Calculated properties

Compound & Space group & Functional & Remark & Result \\
\hline
HfCo & Pm-3m, no. 221 & DFT (r2SCAN) & the magnetic order is undecided & maximum magnetic moment on an individual atom 1.36 μ_B; magnetization 0.00 T; Fermi-level spin polarization magnitude 0.00 % \\
HoMnSi & Pnma, no. 62 & DFT (r2SCAN) & 4f moments left out & maximum magnetic moment on an individual atom 3.59 μ_B; magnetization 0.00 T; Fermi-level spin polarization magnitude 0.00 %; energy advantage of parallel spin alignment over the best alternative arrangement -130 meV per magnetic atom \\
GdPdZn & Pnma, no. 62 & DFT (r2SCAN) & - & maximum magnetic moment on an individual atom 7.10 μ_B; magnetization 0.00 T; Fermi-level spin polarization magnitude 0.00 %; energy advantage of parallel spin alignment over the best alternative arrangement -5 meV per magnetic atom \\
G-phase Hf6Co16Si7 & - & DFT (r2SCAN) & - & maximum magnetic moment on an individual atom 1.13 μ_B; magnetization 0.00 T; Fermi-level spin polarization magnitude 0.00 %; energy advantage of parallel spin alignment over the best alternative arrangement -24 meV per magnetic atom \\
FeCo3Ge & R-3m, no. 166 & DFT (r2SCAN) & - & maximum magnetic moment on an individual atom 3.06 μ_B; magnetization 1.49 T; Fermi-level spin polarization magnitude 4 %; energy advantage of parallel spin alignment over the best alternative arrangement 92 meV per magnetic atom \\
Y3Au & Pnma, no. 62 & DFT (r2SCAN) & - & maximum magnetic moment on an individual atom 0.06 μ_B; magnetization 0.05 T; Fermi-level spin polarization magnitude 10 %; energy advantage of parallel spin alignment over the best alternative arrangement 6 meV per magnetic atom \\
Ruddlesden-Popper K3Mn2F7 & - & r2SCAN+U & - & maximum magnetic moment on an individual atom 4.22 μ_B; magnetization 0.00 T; energy advantage of parallel spin alignment over the best alternative arrangement -28 meV per magnetic atom \\
MnTeO3 & Pnma & hybrid DFT (HSE06) & - & maximum magnetic moment on an individual atom 4.27 μ_B; magnetization 0.00 T; energy advantage of parallel spin alignment over the best alternative arrangement -20 meV per magnetic atom \\
Li2Fe2Si3O10 & P1 & r2SCAN+U & - & maximum magnetic moment on an individual atom 3.92 μ_B; magnetization 0.00 T; energy advantage of parallel spin alignment over the best alternative arrangement -15 meV per magnetic atom \\
Cr3Ir7 & Amm2, no. 38 & DFT (r2SCAN) & - & maximum magnetic moment on an individual atom 2.31 μ_B; magnetization 0.00 T; Fermi-level spin polarization magnitude 0.00 % \\
MnCo3Ge2 & P-3m1, no. 164 & DFT (r2SCAN) & - & maximum magnetic moment on an individual atom 3.29 μ_B; magnetization 1.01 T; Fermi-level spin polarization magnitude 57 %; energy advantage of parallel spin alignment over the best alternative arrangement 58 meV per magnetic atom \\
Mn2Al3Si2 & Cm & DFT (r2SCAN) & - & maximum magnetic moment on an individual atom 0.94 μ_B; magnetization 0.00 T; Fermi-level spin polarization magnitude 0.00 %; energy advantage of parallel spin alignment over the best alternative arrangement -8.8 meV per magnetic atom \\
Fe3GaAl2 & Pmmm, no. 47 & DFT (r2SCAN) & - & maximum magnetic moment on an individual atom 2.30 μ_B; magnetization 0.00 T; Fermi-level spin polarization magnitude 0.00 % \\
Al2V2O7 & C2/c & r2SCAN+U & the magnetic order is undecided & maximum magnetic moment on an individual atom 0.77 μ_B; magnetization 0.19 T; energy advantage of parallel spin alignment over the best alternative arrangement 0.0 meV per magnetic atom \\
YFe8Al4 & I4/mmm & DFT (r2SCAN) & - & maximum magnetic moment on an individual atom 2.84 μ_B; magnetization 1.21 T; Fermi-level spin polarization magnitude 27 %; energy advantage of parallel spin alignment over the best alternative arrangement 85 meV per magnetic atom \\
Mn5Ti(PO4)6 & P21 & r2SCAN+U & - & maximum magnetic moment on an individual atom 3.90 μ_B; magnetization 0.00 T; energy advantage of parallel spin alignment over the best alternative arrangement -3 meV per magnetic atom \\